[r2SCAN meta-GGA] Ag2Zn2AlGaSe6 (space group P1), -1.5% uniaxial strain along [010]: calculated smallest direct gap = 0.866 eV
[SCAN] HfZr2PtSe8 (space group P2/m): calculated smallest direct gap = 0.782 eV
[HSE06@PBE] K2PtBr6 (space group P4/mnc): calculated smallest direct gap = 2.411 eV
[HSEsol] BeCd6Te7 (space group R3): calculated smallest direct gap = 1.810 eV